{"formula": "Zn5Al4", "sg": "I4/mmm", "xc": "r²SCAN", "Zn 3d contribution to N(EF) in states per eV per Zn atom": 0.011, "Al 3p contribution to N(EF) in states per eV per Al atom": 0.28}